Simulation summary

Compound  Symmetry  System  Method  Remark  D(E) averaged from about 0.2 eV below to about 0.2 eV above E_F [states/eV per atom]
CaYCu2Ga4  Amm2, orthorhombic  (110) surface plane, 7.1 Å thick layer  r2SCAN  doubtful  0.325
RuSnSe  -  slab cut parallel to the (010) plane, slab thickness of about 9 Å, indexed in the ordered cell, Se atoms nearest the surface replaced with Te  HSE06  -  0.403
AlSn4  -  slab cut parallel to the (001) plane, ≈13-Å-thick layer  SG4  doubtful  0.484
Hf6ZrTi2  P6/mmm, hexagonal  (10-10) surface plane, 4.2 Å thick layer  PBEsol  -  2.099